formula, system, functional, remark, stable charge with the Fermi level at the VBM of amorphous InGaZnO4 [e], stable charge with the Fermi level at the CBM of amorphous InGaZnO4 [e]
an O vacancy with added H near the interface of amorphous SiO2 on amorphous InGaZnO4 (model 2), 5.7 Å into the amorphous SiO2 from interface 2, HISS, one site in one model; shallow levels aren't counted; the passivant doesn't stay bonded at the defect; its depth differs with its charge, 3, 1